Simulation summary

Within r2SCAN+rVV10, skippenite (Bi2Se2Te) is found to have a bulk elastic modulus of 33 GPa.
Within r2SCAN meta-GGA, lanthanum magnesium pentaborate (space group P2_1/c, no. 14) is found to have a bulk elastic modulus of 155 GPa.